According to r2SCAN, O interstitial in amorphous InGaZnO$_{4}$ (at a site where it rests at charge 0 as a peroxide ion, with O bonded to Ga at 2.04 Å, Zn at 2.16 Å, In at 2.27 Å, and O bonded to Ga at 2.06 Å, Ga at 2.15 Å, In at 2.42 Å) (remark: a learned potential made the glass; not checked against measurements, and a related check on crystals missed; one site in one model; includes a lasting rearrangement of the glass) has a transition level above valence band (0/-2) of 0.60 eV.

According to r2SCAN+rVV10, Au on Pb's site in galena (PbS) (Fm-3m) has a Bader charge of the Au atom (defect charge -1) of 0.06 e.

At the r2SCAN+rVV10 level, a C atom (in CH3; bonded to 3 H, and to 3 Cu of the surface; one of 2 alike) of the adsorbed product of the step AlMe2* → AlMe* + Me* (earlier: AlMe3 monomer dissociates at its bond to Me) on bare Cu(111) surface (surface coverage 1.14 nm⁻²) (remark: the product may have lower forms) shows a bond length C-H of 1.10 Å, a shortest bond length C-Cu (to the surface) of 2.17 Å, a longest bond length C-Cu (to the surface) of 2.25 Å and a height above the adsorbate-free surface's top heavy atom of 1.7 Å.

At the optB88-vdW//rev-vdW-DF2 level, the reaction Ni(iPr-dad)2* → Ni(CH3CH(CH3)NCHCHNC(CH3)CH3)(iPr-dad)* + H* on Ni/Si-terminated NiSi(111) precovered with 2.6 H per nm² (1.54 nm² cell, iPr-dad: 1,4-diisopropyl-1,4-diazabutadiene) (remark: the same calculation in rev-vdW-DF2 missed its lab check on clean surfaces' barriers; it binds differently on the clean surface) shows an energy of the transition state less that on the clean surface, both relative to the gas of 0.44 eV.